Calculated properties

compound & symmetry & case & method & remark & result \\
\hline
a-Ga-Zn-O (cation ratio Ga:Zn = 1:5) & - & O atom (bonded to 3 Zn; 3.91 Å from the defect) at interstitial H (charge -1; as a hydroxyl; nearest metals Zn at 2.4 Å, Zn at 2.5 Å, Zn at 2.5 Å, Zn at 2.8 Å and Zn at 3.1 Å) & HSE06 on r2SCAN geometries & such values missed their lab check; a learned potential made the glass; it may ionize in a larger cell; metals trap two of the electrons, and in HSE06 such forms are almost never as stable as charge +1 & C_Q(¹⁷O) 4.83 MHz \\
unsupported 5-cation-layer Hf$_{0.5}$Zr$_{0.5}$O$_{2}$ (101) slab cleaved from the tetragonal P42/nmc phase & - & hkl relative to a 3.6 Å × 3.6 Å × 5.2 Å cell, alternating Hf and Zr cation planes, each surface covered with 3 H$_{2}$O per 45 Å² cell & r2SCAN+rVV10 & not checked against measurements; it may have no barrier to the lower form; only metastable & tensile (+) or compressive (−) surface stress along the cell's 7.16 Å axis 0.14 N/m; magnitude of the surface shear stress along the 7.16 Å cell edge 0.61 N/m \\
Nb4N3 & I4/mmm & H migration by the interstitial mechanism, at the highest saddle for diffusion in three dimensions, H next to 1 N & r²SCAN & - & closest H-N contact 1.04 Å; distance from H to the nearest ideal N lattice site 1.01 Å; H jump distance 5.35 Å \\
wurtzite gallium nitride & P6$_{3}$mc & (Fe$_{\mathrm{Ga}}$ + B$_{\mathrm{Ga}}$) complex, total magnetization (μB): 5 for q = 0, 4 for q = -1 & HISS & such barriers missed their lab check, and real ones can be far lower & classical electron trapping barrier from configuration-coordinate potential energy curves, defect charge 0 before capture 0.29 eV; Marcus barrier for electron capture in charge state 0 0.27 eV; classical barrier to hole trapping by the defect in charge state -1, from configuration-coordinate curves 1.65 eV; Marcus barrier height for hole trapping at the defect with charge -1 1.57 eV \\
4H-silicon carbide & P6$_{3}$mc & Ag$_{\mathrm{Si}}$ defect, 4H polytype, charge -3, on the Si site with 4 C at 1.88 to 1.89 Å, atom: Si with 4 C at 1.79 to 1.91 Å, 3.2 Å from the defect & PBEsol ΔSCF on r2SCAN geometries & such values missed their lab check; the frozen core may make Si's shifts 10 to 20% too large & ΔE$_{B}$(Si 2p) relative to the same site in the perfect lattice -1.40 eV; Si 2p XPS chemical shift vs. the mean of all silicon sites in the defect-free crystal -1.38 eV \\
O vacancy close to the Si(111)/SiO$_{2}$ interface & - & d = 2.2 Å from interface 2 into a-SiO$_{2}$, local coordination 2 × Si & HISS & one site in one model; one charge is only metastable; its rebonding leaves an atom further out short of a bond; the same calculation in HSE06 missed its lab check & E$_{t}$ − E$_{v}$ (+2/0), Si -0.17 eV \\
a-Ga-Zn-O (cation ratio Ga:Zn = 1:1) & - & Ga atom (neighbours O at 1.86, 1.86 and 1.89 Å; H at 1.69 Å; nearest metal Zn at 2.82 Å; 1.69 Å from the defect) at an O vacancy holding one H (charge 0; as H on metal; the missing O was bonded to 1 Ga and 2 Zn; nearest metals Ga at 1.7 Å, Zn at 2.0 Å, Zn at 2.1 Å, Ga at 2.9 Å and Zn at 3.3 Å) & HSE06 on r2SCAN geometries & a learned potential made the glass; it may ionize in a larger cell; this form is never the stable one in HSE06 & site-projected s spin magnetisation (PAW sphere) 0.004 electrons; p-electron spin moment of the atom within its PAW sphere 0.015 electrons; atomic d spin population ρ$_{d}$ within the PAW radius 0.011 electrons \\
substitutional K on the Ta site in amorphous Ir$_{45}$Ta$_{55}$ & - & site average & PBEsol on r2SCAN geometries & not checked against measurements; a learned potential made the glass; only 2 sites gave a value & substitutional formation energy referenced to bulk K and bulk Ta 5.98 eV \\
hydroxylated (1-102) surface of α-Al$_{2}$O$_{3}$ with OH coverages of 4.1 nm⁻² (terminal) and 4.1 nm⁻² (bridging) & - & surface O atom (bonded to 3 Al, and to Al of the adsorbate; 1.2 Å below the adsorbate-free surface's top heavy atom) beside reacted AlMe3 (split into C2H6Al (on Al and O) and CH3 (on Al)), areal coverage of 0.82 per square nanometer & r2SCAN+rVV10 & other products may be lower & smallest bonded O–Al distance 1.93 Å; largest bond length d(O–Al) 2.02 Å; O–Al bond length to the adsorbate 1.83 Å \\
rock-salt magnesium oxide & - & B$_{\mathrm{O}}$ defect, charge q = 0, 2S = 3, n$_{def}$ = 1×10²⁰ cm⁻³ & r2SCAN + T-matrix and Boltzmann transport & this method missed its lab check; leaves out scattering by the defect's spin or reorientation & lattice thermal conductivity suppression (1 − κ$_{L}$/κ$_{L}$,0) at 300 K 15 %; additional thermal resistivity at 300 K 3.2 m K/kW \\
wurtzite-structure Al$_{0.75}$Sc$_{0.25}$N with 6.25% cation-site occupancy by zirconium and 2.08% charge-compensating metal-site vacancies & - & (0001) film under +1% biaxial strain, one quasirandom Al$_{32}$Sc$_{12}$Zr$_{3}$N$_{48}$ supercell, lowest of the unconstrained polarization-reversal paths found, 48 f.u. reversed & HSE06 on r2SCAN+rVV10 geometries & not checked against measurements & barrier height for polarization switching 44.2 meV per formula unit \\
[WOF$_{5}$(OH)]³⁻ trianion in the aqueous phase & - & pentagonal bipyramidal, doublet & ωB97M-V/SMD//B3LYP-D4 with no outer waters & - & minimum W–F Wiberg bond order 0.34; maximum W–F Wiberg bond index 0.53; tungsten–oxo Wiberg bond order (WBO) 1.34; Wiberg bond order of the W–hydroxide bond 0.68 \\
hydroxylated anatase TiO$_{2}$(001) (4.7 terminal OH nm⁻²) & - & reaction O-H* + Si2Cl6 → O-Si(SiCl3)Cl2* + HCl (first ligand exchange; SiCl3 = trichlorosilyl), A = 1.28 nm² per surface cell & transition-state theory on rev-vdW-DF2//r2SCAN+rVV10 & r2SCAN+rVV10 missed its lab check on barriers; other bonds change too; the saddle may be that of another motion & log10 k (s⁻¹) for barrier crossing starting from an intermediate, 300 °C 8.9; log10 k (s⁻¹) for barrier crossing starting from an intermediate, 400 °C 9.6 \\
bare GaAs (110) substrate & - & Ta atom (bonded to 5 N, and to As of the surface) of intact adsorbed Ta(NMe2)5, areal coverage of 0.74 per square nanometer & r2SCAN ΔSCF on r2SCAN+rVV10 geometries & not checked against measurements; less sure for a transition metal in a compound & Ta 4f7/2 binding energy shift with respect to the Ta atom bonded to 5 N in Ta(NMe2)5 vapour 0.31 eV; initial-state part of the Ta 4f7/2 shift (relative to Ta bonded to 5 N in gaseous Ta(NMe2)5) 1.69 eV; final-state (screening) part of the Ta 4f7/2 shift (relative to Ta bonded to 5 N in gaseous Ta(NMe2)5) -1.38 eV \\
rhombohedral germanium telluride & - & O$_{\mathrm{Te}}$ defect & r2SCAN+rVV10 & - & unpaired-electron count n$_{unp}$ at a net charge of 0 0.0; unpaired-electron count n$_{unp}$ at a net charge of -3 1; unpaired-electron count n$_{unp}$ at a net charge of -4 0.0; μ_O in the PAW sphere at defect charge state q = -3 0.02 μB \\
F-43m GaSb containing 5.5×10²⁰ cm⁻³ of Te_Sb defects (3.12% of Sb sites) & - & ordered doping with neutral centers, lattice parameters constrained to undoped r2SCAN+rVV10 values, excluding spin-orbit coupling & LAK on r2SCAN geometries & the same calculation in HSE06 missed its lab check & Burstein–Moss shift of the undoped host at the same electron concentration in the rigid-band approximation 0.501 eV; optical effective mass of the undoped host in the rigid-band approximation at the same electron concentration 0.178 m_0; unscreened plasma energy E$_{p}$ for an equal density of conduction electrons in the frozen band structure of the undoped crystal 2.06 eV \\
surface-bound cyclo-C(CH$_{3}$)(SiH$_{3}$)CHCHCHCH on Si-terminated, (210)-oriented HfSi (unit cell with b < c < a) & - & - & r2SCAN+rVV10//rev-vdW-DF2 & the same calculation in rev-vdW-DF2 missed its lab check on binding energies & G$_{ads}$ (harmonic), 10 Pa, 200 °C -0.71 eV; G$_{ads}$ (harmonic), 10 Pa, 300 °C -0.41 eV; G$_{ads}$ (harmonic), 10 Pa, 400 °C -0.12 eV \\
CH$_{3}$C(CH$_{2}$)OH adsorbed on Al/Cu-terminated η2-CuAl (001) (b < c < a axis convention) & - & - & RPBE//rev-vdW-DF2 & the same calculation in rev-vdW-DF2 missed its lab check & adsorption energy E$_{ads}$ (negative = bound) -0.76 eV; formation energy relative to CH$_{4}$(g), H$_{2}$O(g) and H$_{2}$(g) 2.96 eV \\
monoclinic P21/c HfO$_{2}$ co-doped with Ba (6.25%) and Mo (6.25%) on the cation sublattice & - & fully relaxed, single Hf$_{28}$Ba$_{2}$Mo$_{2}$O$_{64}$ SQS & r2SCAN+rVV10 & - & mean bond length around Mo 1.892 Å \\
the aqueous oxidation of the Si-Si bond of Si(OH)3-Si(OH)3 (a cluster model of silicon) by peracetic acid & - & 3 further explicit waters, etchant at 1 mol/L, multistep oxidation & B3LYP-D4/C-PCM & this method missed its lab check & ΔG(lower → upper point) at T = 25 °C using the barrier-determining pair from ωB97M-V 68.0 kJ/mol \\
Br transfer from adsorbed TiBr$_{2}$ to the Si/Ti-terminated C54-TiSi$_{2}$(131) surface (unit cell with a < b < c) to give TiBr* and Br* & - & - & rev-vdW-DF2 & this method puts whole depositions too far uphill & ΔE of reaction with adsorbates at infinite separation 0.76 eV \\
monoclinic ZrO2 & P21/c & Cd on Zr's site, charge -1, spin 1/2, about C1 symmetry, nucleus: O with 2 Zr at 2.10 to 2.15 Å, 1 O at 2.39 Å and 1 Cd at 2.48 Å, with the most spin & HSE & this charge is never the stable one & ¹⁷O HFC principal value A$_{ii}$ (lowest in magnitude) 67.0 MHz; intermediate-magnitude principal value of the ¹⁷O hyperfine tensor 68.9 MHz; ¹⁷O principal hyperfine coupling constant (largest in magnitude) -265 MHz; core spin-polarisation contribution to A$_{iso}$(¹⁷O) 95.7 MHz \\
baddeleyite-type hafnia & - & (O$_{\mathrm{i}}$ + H$_{\mathrm{i}}$) complex, overall spin moment 1 μB when the defect charge is +2, 0 μB when it is +1, metastable arrangement when it is +1 & HISS & the pair isn't bound at some charges; one charge is only metastable; this method missed its lab check & (2+/+) defect level above the top of the valence band 1.26 eV; (2+/+) defect level below the bottom of the conduction band 5.31 eV \\
amorphous multicomponent oxide with In, Ga and Zn cations in a mole ratio of 2:3:1 & - & O atom (bonded to 3 Ga; 3.62 Å from the defect) at an O vacancy holding one H (charge +1; as H on metal; the missing O was bonded to 1 In, 1 Ga and 1 Zn; nearest metals In at 1.7 Å, Zn at 2.1 Å, Ga at 2.4 Å, In at 3.2 Å and In at 3.4 Å) & LAK on r2SCAN geometries & such values missed their lab check; a learned potential made the glass; includes a lasting rearrangement of the glass & C_Q(¹⁷O) 5.67 MHz \\